DFT results

LaY₃Lu₂N₆ [C2] | WC (remark: doubtful: it includes the strain energy of another functional's geometry) | energy of mixing from LaY5N6 and LaLu5N6 in the C2/m structure 5.627 meV/atom
LaYLu4N6 [C2] | HSE06 hybrid DFT (remark: doubtful: it includes the strain energy of another functional's geometry) | energy of mixing from LaY5N6 and LaLu5N6 in the C2/m structure 2.298 meV/atom
LaY2Lu3N6 [C2/m] | WC (remark: doubtful: it includes the strain energy of another functional's geometry) | energy of mixing from LaY5N6 and LaLu5N6 in the C2/m structure 7.484 meV/atom